Simulation summary

PtNi3GeSi3 (Pm), -1.2% biaxial strain in the (010) plane by PET-OMat-S (machine-learned potential) -> volume 13 Å3/atom